formula  symmetry  method  mean atomic volume [Å^3/atom]
orthorhombic TiNbRu$_{3}$Al$_{3}$  Pmm2  DFT-r2SCAN  14.8
cubic TiNiAgAl  F$\bar{4}$3m  HSE12s  14.4